Formula; Symmetry; Case; Theory; Remark; Result; experimental value
NaSbSeTe; R3m; -; DFT-LDA; -; calculated lowest direct band-gap energy E_dir 1.177 eV; -
CaO6Pb2Zr; P4mm, #99; -; LDA+U; -; calculated lowest direct band-gap energy E_dir 1.721 eV; -
AgCa2Cl6Li; R3, #146; 1 GPa; vdW-DF; -; calculated lowest direct band-gap energy E_dir 3.968 eV; -
C10H10Cl2CdN6O2; P-1, #2; 3 GPa; HSE12s; -; calculated lowest direct band-gap energy E_dir 3.689 eV; -
Br6ITl; R-3m, #166; -; r²SCAN; -; calculated lowest direct band-gap energy E_dir 1.540 eV; -
Mg2HgZnSe4; R3m; -; r²SCANh; -; calculated lowest direct band-gap energy E_dir 1.598 eV; -
CuFeO4Sr2; C2/m, #12; -; PBE0; -; "calculated lowest direct band-gap energy E_dir 3.528 eV; largest on-site spin moment 2.634 μ_B"; -
6H-SZn; -; under uniaxial strain of -1.5% in the [11-20] direction; HSE; doubtful: the cell may not be fully relaxed; "calculated lowest direct band-gap energy E_dir 3.302 eV; strain energy per atom 1.737 meV atom⁻¹; uniaxial stress (tension positive) -1.438 GPa"; unstrained SZn (6H, P63mc): band gap = 3.84 eV